Calculated properties

gas-phase reaction [Mg(vinyl)2]2 → 2 Mg(vinyl)2 / a collision-limit estimate on PBE0-D3(BJ) (remark: not checked against measurements) / maximum possible log10 k∞ at 200 °C, k∞ in s⁻¹: 4.1 / maximum possible log10 k∞ at 300 °C, k∞ in s⁻¹: 6.8 / maximum possible log10 k∞ at 400 °C, k∞ in s⁻¹: 8.7
gas-phase reaction CoCp(CO)(NH3) → CoCp(NH3) + CO / a collision-limit estimate on ωB97M(2)//PBE0-D3(BJ) (remark: not checked against measurements; a ground state's spin is unsure) / maximum possible log10 k∞ at 200 °C, k∞ in s⁻¹: 3.1 / maximum possible log10 k∞ at 300 °C, k∞ in s⁻¹: 5.6 / maximum possible log10 k∞ at 400 °C, k∞ in s⁻¹: 7.3
gas-phase reaction WF4Cl2 → WF3Cl2 + F / a collision-limit estimate on PBE0-D3(BJ) (remark: not checked against measurements) / maximum possible log10 k∞ at 200 °C, k∞ in s⁻¹: -27.3 / maximum possible log10 k∞ at 300 °C, k∞ in s⁻¹: -19.3 / maximum possible log10 k∞ at 400 °C, k∞ in s⁻¹: -13.7
gas-phase reaction YBr2 → YBr + Br / a collision-limit estimate on PBE0-D3(BJ) (remark: not checked against measurements) / maximum possible log10 k∞ at 200 °C, k∞ in s⁻¹: -32.6 / maximum possible log10 k∞ at 300 °C, k∞ in s⁻¹: -24.3 / maximum possible log10 k∞ at 400 °C, k∞ in s⁻¹: -18.5
gas-phase reaction Mg(CF3)Cl → MgCl + CF3 / a collision-limit estimate on PBE0-D3(BJ) (remark: not checked against measurements) / maximum possible log10 k∞ at 200 °C, k∞ in s⁻¹: -9.4 / maximum possible log10 k∞ at 300 °C, k∞ in s⁻¹: -4.6 / maximum possible log10 k∞ at 400 °C, k∞ in s⁻¹: -1.3
the gas-phase reaction Zn(iBu)Cl → ZnCl + iBu / a collision-limit estimate on CCSD(T)//PBE0-D3(BJ) (remark: not checked against measurements) / maximum possible log10 k∞ at 200 °C, k∞ in s⁻¹: -16.2 / maximum possible log10 k∞ at 300 °C, k∞ in s⁻¹: -10.0 / maximum possible log10 k∞ at 400 °C, k∞ in s⁻¹: -5.7
gas-phase reaction Ga(NCO)3 → Ga(NCO)2 + NCO / a collision-limit estimate on ωB97M-V//PBE0-D3(BJ) (remark: not checked against measurements) / maximum possible log10 k∞ at 200 °C, k∞ in s⁻¹: -26.1 / maximum possible log10 k∞ at 300 °C, k∞ in s⁻¹: -18.2 / maximum possible log10 k∞ at 400 °C, k∞ in s⁻¹: -12.7
gas-phase reaction [GaCl2Br]2 → 2 GaCl2Br / a collision-limit estimate on r²SCAN-D4//PBE0-D3(BJ) (remark: not checked against measurements) / maximum possible log10 k∞ at 200 °C, k∞ in s⁻¹: 8.6 / maximum possible log10 k∞ at 300 °C, k∞ in s⁻¹: 10.5 / maximum possible log10 k∞ at 400 °C, k∞ in s⁻¹: 11.8